{"compound": "Y-Pd-Zn compound YPdZn4", "space_group": "F-43m", "system": "hafnium incorporated on the yttrium sublattice (Hf_Y), substitution level 1/4", "method": "DFT-r2SCAN", "remark": "doubtful: the cells may differ in a second way, such as a distortion that only some of them made, so their differences needn't come from the stated change", "DOS within ~0.4 eV of EF [states/eV per atom]": 0.537}